Computed values

compound	symmetry	case	functional	remark	result
a-In–Ga–Zn–O with cation ratio In:Ga:Zn = 3:1:2	-	Zn atom (bonded to 4 O; to 5 O without the defect; 3.44 Å from the defect) at an O vacancy (charge +2; the missing O was bonded to 2 In and 1 Ga; nearest metals Ga at 2.4 Å, In at 2.6 Å, Ga at 3.2 Å, In at 3.3 Å and Zn at 3.4 Å)	r2SCAN meta-GGA	such values missed their lab check; a learned potential made the glass	quadrupole coupling C_Q of ⁶⁷Zn -29.1 MHz; field-gradient asymmetry η 0.60
reactant complex (RC) for the ligand-exchange reaction MoOCl4 + AlH(CH3)2 → MoH(O)Cl3 + Al(CH3)2Cl in the gas phase	-	2S+1 = 1	ωB97M-V//ωB97X-D3(BJ)	not checked against measurements	enthalpy at 298 K relative to the separated reactants -37.0 kJ/mol
gaseous CH2CCO	-	at 10 Pa with 100 Pa N2 as the bath gas	unimolecular rate theory on r²SCAN-D4//PBE0-D3(BJ)	the same calculation in ωB97M-V missed its lab check on main-group rates; faster routes may be missing	log10 of an upper bound on the total one-step unimolecular decomposition rate in s⁻¹ (100 °C) -18.0; log10 of an upper bound on the total one-step unimolecular decomposition rate in s⁻¹ (200 °C) -11.5; log10 of an upper bound on the total one-step unimolecular decomposition rate in s⁻¹ (300 °C) -7.2; log10 of an upper bound on the total one-step unimolecular decomposition rate in s⁻¹ (400 °C) -4.3; temperature at which an upper bound on the total one-step unimolecular decomposition rate reaches 0.01 s⁻¹ 515 °C
hydroxylated monoclinic HfO2(-111) surface (2.3 terminal OH/nm², 2.3 bridging OH/nm²)	-	surface Hf atom (bonded to 7 O; 1.8 Å below the adsorbate-free surface's top heavy atom) beside reacted acetic acid (split into C2H3O2 (on Hf) and H (on O)), θ = 0.76 nm⁻²	r²SCAN ΔSCF on r²SCAN+rVV10 geometries	its lab check passed, but had no case like this; other products may be lower; less sure for a transition metal in a compound	core-level Hf 4f7/2 binding-energy shift (relative to the substrate's own line) 0.18 eV; initial-state part of the Hf 4f7/2 shift (relative to the substrate's own line) 0.07 eV; final-state (screening) part of the Hf 4f7/2 shift (relative to the substrate's own line) 0.11 eV
SiH3 overlayer on NiSi(111) with both Ni and Si exposed	-	periodic surface cell of 1.16 square nanometres	optB88-vdW//rev-vdW-DF2	not checked against measurements	mean formation energy per adsorbate (6.9 per nm², against SiH4(g) and H2(g)) -0.41 eV; mean formation energy per adsorbate (7.8 per nm², against SiH4(g) and H2(g)) -0.31 eV; mean formation energy per adsorbate (8.6 per nm², against SiH4(g) and H2(g)) -0.12 eV; mean formation energy per adsorbate (10.4 per nm², against SiH4(g) and H2(g)) 0.38 eV
trigonal Te	P3_121, #152	interstitial C atom	DD-RSH-CAM	a lower state may be missing; this method missed its lab check	lowest stable charge -1 e
a-In–Ga–Zn–O with cation ratio In:Ga:Zn = 2:1:1	-	In atom (neighbours O at 2.07, 2.09, 2.15, 2.25, 2.40 and 2.47 Å; nearest metal Zn at 3.03 Å; 4.48 Å from the defect) at an O vacancy (charge +1; the missing O was bonded to 3 In and 1 Zn; nearest metals In at 1.4 Å, In at 2.5 Å, In at 2.6 Å, Zn at 2.6 Å and Zn at 3.6 Å)	r2SCAN meta-GGA	a learned potential made the glass; it may ionize in a larger cell; this form is never the stable one in HSE06	net s spin on the atom (in its PAW sphere) 0.006 electrons; net p spin on the atom (in its PAW sphere) 0.003 electrons; net d spin on the atom (in its PAW sphere) 0.001 electrons
a-InGaZnO4	-	Zn atom (neighbours O at 1.90, 1.91, 1.99 and 2.03 Å; nearest metal Zn at 2.86 Å; 4.37 Å from the defect) at an O vacancy holding two H (charge +1; as two H on metals; the missing O was bonded to 3 In and 1 Zn; nearest metals Zn at 1.7 Å, In at 2.3 Å, In at 2.3 Å, In at 2.5 Å and Zn at 3.0 Å)	r2SCAN meta-GGA	a learned potential made the glass; the structure isn't a minimum in HSE06; this form is never the stable one in HSE06	net s spin on the atom (in its PAW sphere) 0.001 electrons; net p spin on the atom (in its PAW sphere) 0.003 electrons; net d spin on the atom (in its PAW sphere) 0.004 electrons
gaseous AlMe2(dmp)⁺	-	doublet, cation of: (3-dimethylaminopropyl)dimethylaluminium	ωB97X-D3(BJ)	-	zero-point energy 6.555 eV
α-cristobalite SiO2(101) surface with 4.9 single silanol groups per nm²	-	C atom (in C7H19HfN2O; bonded to 2 H, N and C; one of 2 alike) of the adsorbed product of the step O-Hf(NEtMe)3* + MeOH → O-Hf(NEtMe)2(OMe)* + HNEtMe (earlier: Hf(NEtMe)4 binds at O-H and loses NEtMe as HNEtMe), θ = 0.61 nm⁻²	r²SCAN on r²SCAN+rVV10 geometries	the product may have lower forms	Bader charge of C (ground state) 0.46 e; Bader charge of C (with the core hole, counting its charge) -0.72 e; adsorbate's gain of Bader electrons with the core hole (which overstates the charge transfer) 0.07; range of the initial-state C 1s shifts over the like atoms (highest less lowest) 0.14 eV
Cl-covered Al(111) at a coverage of 3.6 Cl atoms/nm², starting from the clean surface	-	reaction HCl(g) → Cl(surface) + 1/2 H2(g), in-plane supercell area: 0.83 nm2	r²SCAN+rVV10	this method missed its lab check; a rebuilt layer, which a real surface needn't reach	mean reaction energy (from zero up to this coverage) -1.23 eV
lone Pd atom on a substrate-free pristine 1H-MoS2 single layer	-	at the relaxed adatom position	r²SCAN+rVV10	-	Bader charge of Pd 0.22 e; Hirshfeld moment of Pd 0.00 μB; net spin moment 0 μB; shortest Pd-S distance 2.32 Å; shortest Pd-Mo distance 2.80 Å
4H-SiC	-	Si-site In, 4H, hexagonal Si site, charge state -1	r²SCAN + T-matrix	not checked against measurements; the defect's scattering is probably a little low; a weak resonance can come from the cell's size	resonant phonon-scattering frequency 4.4 THz
tetragonal (P42/nmc) HfO2 with Sc on 12.5% of the cation sites and compensating vacancies on 3.12% of the O sites	-	stress-free, one quasi-random Hf28Sc4O62 cell	DFT (PBEsol)	the same calculation in r2SCAN+rVV10 missed its lab check; the tetragonal cell is distorted, and is tetragonal only on average	mean static permittivity (at fixed strain) 33.2; lowest principal static permittivity (at fixed strain) 21.4; middle principal static permittivity (at fixed strain) 32.4; highest principal static permittivity (at fixed strain) 45.7
mixed-dimer (2×4) reconstruction of clean InP(001)	-	neutral Al atom on In's site, 2.77 nm² simulation cell	ωB97M-V//r²SCAN+rVV10	r2SCAN+rVV10 missed its lab check	segregation energy from the sixth atomic layer to the top atomic layer (negative if favourable) 0.95 eV; segregation energy from the sixth atomic layer to the second atomic layer (a fourfold site next to one cation) (negative if favourable) 0.30 eV; segregation energy from the sixth atomic layer to the second atomic layer (a fourfold site next to two cations) (negative if favourable) 0.71 eV; segregation energy from the sixth atomic layer to the second atomic layer (a threefold site next to one cation) (negative if favourable) 0.70 eV; segregation energy from the sixth atomic layer to the fourth atomic layer (negative if favourable) -0.08 eV
amorphous In-Zn oxide (In:Zn = 1:5)	-	O atom (bonded to 1 In and 4 Zn; 3.81 Å from the defect) at an O vacancy holding two H (charge +2; as one H on metal and a hydroxyl; the missing O was bonded to 3 In; nearest metals In at 2.1 Å, In at 2.2 Å, In at 2.9 Å, Zn at 3.5 Å and In at 3.6 Å)	r2SCAN meta-GGA	such values missed their lab check; a learned potential made the glass	quadrupole coupling C_Q of ¹⁷O -2.18 MHz; field-gradient asymmetry η 0.60
amorphous indium-gallium oxide (1:5 In:Ga)	-	O atom (bonded to 3 Ga; 3.48 Å from the defect) at interstitial H (charge -1; as a hydroxyl; nearest metals Ga at 2.3 Å, Ga at 2.4 Å, In at 2.6 Å, Ga at 2.8 Å and Ga at 3.0 Å)	r2SCAN meta-GGA	not checked against measurements; a learned potential made the glass; metals trap two of the electrons, and in HSE06 such forms are almost never as stable as charge +1; without the cell's charged background, about 0.2 eV higher per unit of positive charge; with the core hole its sign may differ	initial-state O 1s binding-energy shift (relative to its element's mean in the defect-free film) 0.16 eV; initial-state O 1s binding-energy shift (relative to the same atom without the defect) -0.18 eV
thermal ALD of TaN on N-terminated ε-TaN(10-11) from TaF5, then N2H4	-	doses: 10 Pa for 2 s then 100 Pa for 10 s, with 5 s purges	a mean-field microkinetic model on rev-vdW-DF2 (worse than guessing on published processes)	this model missed its lab check; the model lacks some of a nitride's states, so a lack of growth may be false; no growth of TaN; that may be false, as this functional puts deposition too far uphill	net N growth per cycle (100 °C) 0.00 atoms/nm²; net Ta growth per cycle (100 °C) 0.00 atoms/nm²; net N growth per cycle (300 °C) 0.00 atoms/nm²; net Ta growth per cycle (300 °C) 0.00 atoms/nm²
[NbOCl2(OH)2(H2O)]⁻(aq)	-	dist. oct., spin mult. 1	ωB97M-V/SMD//B3LYP-D4 with no outer waters	-	intrinsic atomic orbital charge on Nb 1.61 e; mean intrinsic atomic orbital charge per Cl ligand -0.58 e; mean intrinsic atomic orbital charge per hydroxide ligand -0.43 e; intrinsic atomic orbital charge on the oxo ligand -0.67 e; intrinsic atomic orbital charge on the water ligand 0.09 e; intrinsic atomic orbital charge on the most positive H 0.424 e
tetragonal NbAs	I4_1md, #109	isolated 1.18 nm thick (001) slab, 8-atomic-layer asymmetric slab, ordered H adsorption on the Nb-terminated top side at 8.3 × 10¹⁴ atoms/cm², 300 K, conduction along the low-conductance in-plane <100> axis	PBEsol + non-self-consistent spin-orbit coupling on rescaled r²SCAN geometries	not checked against measurements; functionals differ widely on its moments	ballistic conductance per width (Fermi level shifted by -0.2 eV) 5.50 G₀/nm; ballistic conductance per width (Fermi level shifted by -0.1 eV) 5.21 G₀/nm; ballistic conductance per width (Fermi level shifted by +0.1 eV) 3.65 G₀/nm; ballistic conductance per width (Fermi level shifted by +0.2 eV) 2.24 G₀/nm
Si2N2O	Cmc21	B on Si's site, charge 0, spin 1/2, about C1 symmetry, nucleus: Si with 1 O at 1.61 Å and 3 N at 1.69 to 1.81 Å, 1.81 Å from the atom with the most spin, mean of 2 alike	r²SCAN on HSE06 geometries	-	net spin on the atom (in its Voronoi cell) -0.004 electrons
amorphous gallium-zinc oxide (2:1 Ga:Zn)	-	Ga atom (neighbours O at 1.83, 1.85 and 1.89 Å; H at 1.57 Å; nearest metal Ga at 3.00 Å; 1.57 Å from the defect) at an O vacancy holding one H (charge +1; as H on metal; the missing O was bonded to 2 Ga and 2 Zn; nearest metals Ga at 1.8 Å, Zn at 2.1 Å, Ga at 2.4 Å, Zn at 2.6 Å and Ga at 3.4 Å)	r2SCAN meta-GGA	not checked against measurements; a learned potential made the glass; without the cell's charged background, about 0.2 eV higher per unit of positive charge; with the core hole its sign may differ	initial-state Ga 1s binding-energy shift (relative to its element's mean in the defect-free film) 0.11 eV; initial-state Ga 1s binding-energy shift (relative to the same atom without the defect) 0.09 eV
Cu_Co substitutional defect at the coincidence-site interface of B20-type CoSi(001) and Ti-terminated TiN(111)	-	solute at the most open of the Co sites, 1.15 nm² of interface per solute, matching 6:15 surface unit cells, rotated 0°, TiN at 1.5% and -2.4% strain	r2SCAN meta-GGA	not checked against measurements; an idealized interface, with no sites tried inside the TiN; the host has moments that may be an artifact; the interface was relaxed in a higher electronic state	segregation energy from a substitutional site in bulk CoSi (negative if bound) -0.56 eV
the gas-phase dissociation Sn(SiH3)2⁻ → Sn(SiH3)⁻ + SiH3	-	-	ωB97M-V//ωB97X-D3(BJ)	not checked against measurements	dissociation energy at 0 K 2.63 eV
orthorhombic YNiGe2	Cmcm, #63	r²SCAN meta-GGA geometry, axes labelled b, c, a from longest to shortest	r²SCAN + Boltzmann transport with a constant mean free path	this method missed its lab check	apparent carrier density from the size of the mean Hall coefficient at 295 K 2.57 ×10²² cm⁻³; Hall mobility at 295 K per nm of mean free path 1.64 cm²/(V s)
Al(C2H5)* + H* → Al* + C2H6* on Al/Ir-terminated IrAl(110)	-	-	optB88-vdW//rev-vdW-DF2	the same calculation in rev-vdW-DF2 missed its lab check	activation barrier from the separately adsorbed reactants 1.91 eV
clean monoclinic ZrO2(-111) surface after O-to-S exchange at 1.5 sites per nm²	-	in-plane supercell area: 1.33 nm2	r²SCAN+rVV10	-	number of broken back bonds in the cell 0.0
gas-phase reaction SiI3N(C(CH3)(NCH(CH3)2))(CH(CH3)2) → SiI3NHCH(CH3)2 + CH3CH(CH3)NCCH2	-	-	PBE0-D3(BJ)	not checked against measurements	reaction enthalpy at 298 K 158.4 kJ/mol; reaction entropy at 298 K and 1 bar 214 J/(mol K)
reactant complex of the gas-phase ligand exchange Pt(acac)2 + BH3 → PtH(acac) + BH2OC(CH3)(CHC(CH3)(O))	-	singlet; acac: acetylacetonate	r²SCAN-D4//ωB97X-D3(BJ)	not checked against measurements	enthalpy at 298 K relative to the separated reactants -63.0 kJ/mol
otherwise bare Si(001)-2×1 with one P atom in the nearest like top site that isn't bonded to the site	-	reaction Cl* + H* → HCl(g) (recombinative desorption) at the two atoms of one dimer (Si-Cl and Si-H), 2.36 nm² simulation cell	RPBE//r²SCAN+rVV10	not checked against measurements	reaction energy (to the separated products) 2.38 eV
cubic CoSi	P2_13, #198	isolated 0.66 nm thick (100) slab, thickness: 12 atomic layers, termination on both faces: Co/Si cut 0.87 Å above the next Co/Si layer, temperature: 300 K, current direction: more conductive in-plane <100>, projection: atomic spheres	r2SCAN meta-GGA	magnetic here, unlike the bulk, perhaps spuriously; functionals differ widely on its moments	share of the ballistic conductance (layer 1 from the top, Co) 12.2 %; share of the ballistic conductance (layer 2 from the top, Si) 1.7 %; share of the ballistic conductance (layer 3 from the top, Si) 3.1 %; share of the ballistic conductance (layer 4 from the top, Co) 19.0 %; share of the ballistic conductance (layer 5 from the top, Co) 11.4 %; share of the ballistic conductance (layer 6 from the top, Si) 1.2 %
Al(CH3)Cl* on Co(0001)	-	-	optB88-vdW//rev-vdW-DF2	the same calculation in rev-vdW-DF2 missed its lab check; some starts fell apart, so it may be short-lived	formation energy (against Al(s), CH4(g), HCl(g) and H2(g)) -2.07 eV